Simulation summary

Formula, Symmetry, Method, Result, experiment
manganese vanadium nitride (Mn₅VN₄), Cmmm, r2SCAN, energy of formation -0.63 eV per atom, -
Au1 Cl1 O1, R-3, r²SCAN+rVV10, bulk modulus 59 GPa, -
Ge1 Mn1 O3 Th2, P4/nmm, r2SCAN, net moment 0.00 μB per atom, -
C6 Ge7 Ti16, P3m1, r2SCAN, energy of formation -0.75 eV per atom, -
I10 Nb9 O18, C2/m, r²SCAN+rVV10, energy of formation -2.17 eV per atom, -
silver tantalum oxide (AgTaO₃), R-3, r2SCAN, net moment 0.00 μB per atom, -
gallium vanadium oxide (GaVO₄), Imma, r2SCAN, net moment 0.00 μB per atom, -
cesium sulfide (Cs₂S), P6₃/mmc, r²SCAN+rVV10, energy of formation -1.24 eV per atom, Cs2S (Pnma): formation enthalpy -360 kJ/mol (298 K)